First-principles data

Sn2Co3Ni3Li4O16 (Cm) | r2SCAN+U | enthalpy of formation: -1.51 eV atom⁻¹
GdY3S6 (P21/m) | r2SCAN meta-GGA | enthalpy of formation: -2.39 eV atom⁻¹
IrMo3Ta6 (P2_1/m) | r2SCAN meta-GGA | enthalpy of formation: -0.29 eV atom⁻¹
ZnPtZr (Pnma) | r2SCAN meta-GGA | enthalpy of formation: -0.88 eV atom⁻¹